At the DFT-LDA level, rock-salt CsCl (space group #225) shows a ⟨ε∞⟩ of 2.640, a long-wavelength index of refraction (isotropic average) of 1.625 and an extraordinary minus ordinary refractive index of 0.000. In experiments on CsCl (Fm-3m), the refractive index is 1.534 (at 589 nm, 6-coordinate polymorph). In experiments on CsCl (CsCl type, Pm-3m), the electronic permittivity is 2.6 (infrared reflectivity oscillator fit).